crystal & system & theory & remark & activation energy for molecular desorption from the Arrhenius equation at 250 °C [eV] & 150 °C rate constant for desorption as the intact molecule, as log10(k/s⁻¹) & 250 °C rate constant for desorption as the intact molecule, as log10(k/s⁻¹) \\
\hline
amorphous SiO2 with 4.1 OH per nm² & Mo(CO)6 adsorbed on a full inhibitor layer of (dimethylamino)trimethylsilane (bound by SiMe3(NMe2) + H* → SiC3H9* + C2H7N; 2.8 per nm²), less one molecule per cell,, 1.45 nm² cell & transition-state theory on rev-vdW-DF2//r2SCAN+rVV10 & not checked against measurements; one patch of a glass that a learned potential made; the slab has a lower form; with estimated vibrations & 0.39 & 11.8 & 12.7 \\